Within r²SCAN with HSE06 band edges, a Ga-site vacancy in calcium gallate (Pna2$_1$) (site 4a at 0.15 0.24 0.35, in the growth that favours it most) (remark: further charges may be stable) is found to have a formation energy with Fermi level in mid gap of 4.82 eV.
A Se-site vacancy in ullmannite-type BiIrSe (in the growth that favours it most) was studied in r²SCAN with HSE06 band edges (remark: further charges may be stable), where its formation energy with Fermi level in mid gap equals 2.63 eV.